DFT results

Q: What does r2SCAN+rVV10 give for Rb3Y2InS6 (C2/m)?
A: The electron effective mass m_n* (density of states) is 2.9 m0, the conduction-band effective DOS at 300 K is 1.2e+20 cm^-3, the energy separation to the next conduction band is 0.83 eV, the hole mass is 1.7 m0, the m_dh* is 2.6 m0 and the valence band effective density of states N_v at 300 K is 1e+20 cm^-3.

Q: What does r2SCAN+rVV10 give for C18H20N4O8 (P-1)?
A: The electron effective mass m_n* (density of states) is 9.3 m0, the conduction-band effective DOS at 300 K is 7.1e+20 cm^-3, the energy separation to the next conduction band is 0.19 eV, the hole mass is 18 m0, the m_dh* is 12 m0 and the valence band effective density of states N_v at 300 K is 1e+21 cm^-3.

Q: What does r2SCAN+rVV10 give for KRbTe5 (Cm)?
A: The electron effective mass m_n* (density of states) is 1.0 m0, the conduction-band effective DOS at 300 K is 2.6e+19 cm^-3, the energy separation to the next conduction band is 0.64 eV, the hole mass is 0.34 m0, the m_dh* is 0.40 m0 and the valence band effective density of states N_v at 300 K is 6.4e+18 cm^-3.

Q: What does r2SCAN+rVV10 give for C6H10NO5P (P-1)?
A: The electron effective mass m_n* (density of states) is 4.8 m0, the conduction-band effective DOS at 300 K is 2.7e+20 cm^-3, the energy separation to the next conduction band is 0.30 eV, the hole mass is 9.0 m0, the m_dh* is 8.6 m0 and the valence band effective density of states N_v at 300 K is 6.3e+20 cm^-3.

Task: estimate the r2SCAN+U result for TmNiO3 (P21/c).
Answer: electron effective mass m_n* (density of states) 3.3 m0, conduction-band effective DOS at 300 K 1.5e+20 cm^-3, ΔE to next CB (same spin) 0.00 eV, absolute energy difference between the majority- and minority-spin conduction band edges 1.28 eV, hole mass 0.78 m0 and m_dh* 0.97 m0

Task: estimate the r2SCAN+rVV10 result for Al2S6SnSr (C2/c).
Answer: electron effective mass m_n* (density of states) 0.35 m0, conduction-band effective DOS at 300 K 5.3e+18 cm^-3, energy separation to the next conduction band 0.88 eV, hole mass 2.2 m0, m_dh* 3.1 m0 and valence band effective density of states N_v at 300 K 1.4e+20 cm^-3

Task: estimate the DFT-r2SCAN result for Ca4GeP4 (P42/nmc).
Answer: electron effective mass m_n* (density of states) 0.55 m0, conduction-band effective DOS at 300 K 1e+19 cm^-3, energy separation to the next conduction band 0.66 eV, hole mass 1.0 m0, m_dh* 2.0 m0 and valence band effective density of states N_v at 300 K 7.2e+19 cm^-3

Task: estimate the r2SCAN+rVV10 result for Br8Nb3 (R-3m).
Answer: electron effective mass m_n* (density of states) 9.6 m0, conduction-band effective DOS at 300 K 7.4e+20 cm^-3, ΔE to next CB (same spin) 0.19 eV, hole mass 5.8 m0, m_dh* 6.5 m0 and valence band effective density of states N_v at 300 K 4.1e+20 cm^-3

Q: What does r2SCAN+rVV10 give for C10H16N6S (P-1)?
A: The electron effective mass m_n* (density of states) is 11 m0, the conduction-band effective DOS at 300 K is 9.6e+20 cm^-3, the energy separation to the next conduction band is 0.00 eV, the hole mass is 20 m0, the m_dh* is 12 m0 and the valence band effective density of states N_v at 300 K is 1e+21 cm^-3.

Q: What does r2SCAN+rVV10 give for SnBr4 (P21/c)?
A: The electron effective mass m_n* (density of states) is 0.73 m0, the conduction-band effective DOS at 300 K is 1.6e+19 cm^-3, the energy separation to the next conduction band is 0.26 eV, the hole mass is 5.7 m0, the m_dh* is 6.9 m0 and the valence band effective density of states N_v at 300 K is 4.6e+20 cm^-3.

Task: estimate the DFT-r2SCAN result for NaSr2YF8 (I-4m2).
Answer: electron effective mass m_n* (density of states) 0.55 m0, conduction-band effective DOS at 300 K 1e+19 cm^-3, energy separation to the next conduction band 0.62 eV, hole mass 3.8 m0, m_dh* 4.2 m0 and valence band effective density of states N_v at 300 K 2.1e+20 cm^-3

Task: estimate the r2SCAN+rVV10 result for K2Ni3Te4 (Fmmm).
Answer: electron effective mass m_n* (density of states) 0.98 m0, conduction-band effective DOS at 300 K 2.4e+19 cm^-3, energy separation to the next conduction band 0.86 eV, hole mass 0.72 m0, m_dh* 1.3 m0 and valence band effective density of states N_v at 300 K 3.9e+19 cm^-3

Task: estimate the r2SCAN+rVV10 result for Ca2Rb2S6U (C2/m).
Answer: electron effective mass m_n* (density of states) 32 m0, conduction-band effective DOS at 300 K 4.6e+21 cm^-3, energy separation to the next conduction band 0.30 eV, hole mass 2.5 m0, m_dh* 3.3 m0 and valence band effective density of states N_v at 300 K 1.5e+20 cm^-3

Q: What does r2SCAN+rVV10 give for CsH8N3 (C2221)?
A: The electron effective mass m_n* (density of states) is 0.47 m0, the conduction-band effective DOS at 300 K is 8e+18 cm^-3, the energy separation to the next conduction band is 2.08 eV, the hole mass is 5.3 m0, the m_dh* is 8.5 m0 and the valence band effective density of states N_v at 300 K is 6.2e+20 cm^-3.

Q: What does r2SCAN+U give for CeCl4In (C2/c)?
A: The electron effective mass m_n* (density of states) is 31 m0, the conduction-band effective DOS at 300 K is 4.3e+21 cm^-3, the ΔE to next CB (same spin) is 0.00 eV, the m_dh* is 34 m0, the valence band effective density of states N_v at 300 K is 4.9e+21 cm^-3 and the E(VB) − E(VB−1) in the spin channel of the valence-band maximum is 0.39 eV.

Task: estimate the DFT-r2SCAN result for Ag5ClF4 (I4/m).
Answer: electron effective mass m_n* (density of states) 0.39 m0, conduction-band effective DOS at 300 K 6e+18 cm^-3, energy separation to the next conduction band 4.57 eV, hole mass 2.0 m0, m_dh* 5.7 m0 and valence band effective density of states N_v at 300 K 3.4e+20 cm^-3